First-principles data

At the DFT-PBEsol level, Mg$_3$S$_2$Se (space group P6$_3$mc) (under an applied pressure of 2 GPa) shows an E$_{onset}$ (α = 10 μm⁻¹) of 4.400 eV, a reflectivity R(λ = 589 nm) of 15.58 %, a refractive index at 589 nm of 2.304, an extinction coefficient at 589 nm of 0.000, a refractive index at 193 nm of 2.270 and an extinction coefficient at 193 nm of 1.685.
According to DFT-HSE06, ordered CsAl$_{0.5}$Ga$_{0.5}$C$_2$O$_6$ (space group P-1) (-1% uniaxial deformation along [100]) has an E$_{onset}$ (α = 10 μm⁻¹) of 7.157 eV, a reflectivity R(λ = 589 nm) of 5.559 %, a refractive index at 589 nm of 1.617, an extinction coefficient at 589 nm of 0.000, a refractive index at 193 nm of 1.847 and an extinction coefficient at 193 nm of 0.008.
At the GW (G₀W₀@r2SCAN) level, TaLi$_3$O$_4$ (space group I-43m) shows an E$_{onset}$ (α = 10 μm⁻¹) of 7.462 eV, a reflectivity R(λ = 589 nm) of 9.065 %, a refractive index at 589 nm of 1.861, an extinction coefficient at 589 nm of 0.000, a refractive index at 193 nm of 2.211 and an extinction coefficient at 193 nm of 0.000.
According to DFT-r2SCAN, SbInO$_3$ (space group Cm) has an E$_{onset}$ (α = 10 μm⁻¹) of 4.227 eV, a reflectivity R(λ = 589 nm) of 12.91 %, a refractive index at 589 nm of 2.122, an extinction coefficient at 589 nm of 0.000, a refractive index at 193 nm of 1.946 and an extinction coefficient at 193 nm of 1.054.